Computed values

yttrium selenide fluoride (space group P4/nmm), V(F)^× defect, calculated in a cell of 24 atoms / HSE06 / calculated max. energy gap near EF 0.724 eV / calculated energy of the lowest unoccupied state relative to the highest occupied state 0.364 eV / M_tot per cell 1 μB / maximum site-projected spin moment 0.056 μB
Mg2Ru2Sn (space group P4/mbm), (100) face, 6.6 Å thick layer / SG4 (remark: doubtful: it includes the strain energy of another functional's geometry) / surface energy γ 1.70 J m⁻²
Pt5Sn (space group Cmmm), (100) surface, 10.0 Å film / HSE06 (remark: doubtful: it includes the strain energy of another functional's geometry) / surface energy γ 1.66 J m⁻²
Ga2Al4N3As3 (space group P3m1), Si substituting for Al (next to 4 As), 1 in 12 / r2SCAN / lattice parameter a 3.561 Å / lattice parameter c 17.69 Å / doped-site bond distance d_avg, averaged over the 4 nearest neighbours 2.294 Å / relative change in volume per atom -0.116 %
Hf5TiN6 (space group P-6m2), Zr substituting for Ti, 1 in 4 / HSE06 / substitution energy E_sub -0.47 eV
MnC6N6H8O2 (space group C2/m) / optB88-vdW / maximum site-projected spin moment 4.465 μB
Mg2Cd4Zn2PTe7 (space group Cm), far configuration / r²SCAN+D4 (remark: doubtful: the reference from which the result counts may be unsound) / defect pairing energy (negative when pairing is favourable) 0.026 eV
LiBaAlF6 (space group P312) / PBEsol / bulk elastic modulus 58 GPa
H3OBr, nanosheet / MS-B86bl (remark: doubtful) / E_vac − E_VBM 7.69 eV
NiCu2Sn4 (space group C2/m), (010) face, 10.3 Å thick layer / r²SCAN+rVV10 / work function φ 4.55 eV
LiBa2ReN4 (space group P2_1/m), Tc(Re) defect, 1 out of 4 / SevenNet-0+D3(BJ) (machine-learned potential) / substitution energy E_sub 0.69 eV
Cu3AsTe4 (space group I-42m), V(As)^× defect, 32-atom supercell, referenced to the pure elements / PBEsol / formation energy 1.09 eV
Co (space group Fm-3m), (111) surface, 14.0 Å film / LDA (remark: doubtful: it includes the strain energy of another functional's geometry) / surface energy γ 2.69 J m⁻² [experimental value: Co (Fm-3m): mean surface energy = 2.282 J/m² (high temperature, near melting point)]
Ca3CoIn3Sn2 (space group P-62m), Cd(Sn) defect, 1 out of 6 / LDA (remark: doubtful: it includes the strain energy of another functional's geometry) / substitution energy E_sub 0.49 eV
Mo6PtNi (space group P4/mmm), V(Ni)^× defect, calculated in a cell of 32 atoms / vdW-DF3-opt1 / density of states within about 0.4 eV of the Fermi energy 0.916 states/eV per atom
La2Pd6Zn (space group P-3m1), (0001) face, 11.7 Å thick layer / r2SCAN / average nearest-neighbour interatomic distance 2.617 Å / vertical distance between the film's topmost and bottommost nuclei 9.544 Å / shortest interatomic distance 2.500 Å
VHg2Ga (space group P4/mmm) / PET-OMat-S (machine-learned potential) / elastic stiffness constant C44 28.82 GPa / νH 0.324 / speed of sound (longitudinal, polycrystalline) 2.749 km s⁻¹ / S-wave velocity of the polycrystalline material 1.404 km s⁻¹ / Debye temperature derived from elastic moduli 176.9 K
Cu2Al3 (space group P-3m1) / r2SCAN / V/N 14.5 Å3/atom
Mg4Ac8Ni4O23N (space group P4mm) / PBEsol (remark: doubtful: the cell's symmetry or starting geometry may have kept it from a lower structure) / calculated energy of the lowest unoccupied state relative to the highest occupied state 0.000 eV
TaNbO5 (space group Cm) / PBEsol / me* 0.74 m₀
CrPd8 (space group I4/mmm) / MACE-MPA-0 (machine-learned potential) / elastic stiffness constant C44 85.31 GPa / maximum zone-centre phonon frequency ω_max of the modelled cell 187.4 cm^-1 / νH 0.330 / speed of sound (longitudinal, polycrystalline) 4.483 km s⁻¹ / S-wave velocity of the polycrystalline material 2.260 km s⁻¹ / Debye temperature derived from elastic moduli 304.2 K
KBaSb (space group F-43m), (110) face, 14.4 Å thick layer / HSE06 / electron affinity 2.06 eV
CuSbSnS4 (space group Imma), P(Sb) defect, 1 out of 4 / HSE06 / density of states within about 0.4 eV of the Fermi energy 0.108 states/eV per atom
ScIn4N5 (space group Cm), Sn(In) defect (site 4 of 4), 1 out of 12 / HSE06 / substitution energy E_sub 0.53 eV